Calculated properties

Crystal  Symmetry  System  Method  Result
rhombohedral InGaO3  R-3  (0001) face, thickness t = 9.4 Å  DFT (PBEsol)  electron affinity 4.51 eV
CdInGaSe4  I-4  Pb substituting for Ga, 1 in 5  r2SCAN meta-GGA  largest spin moment on one atom 0.137 μB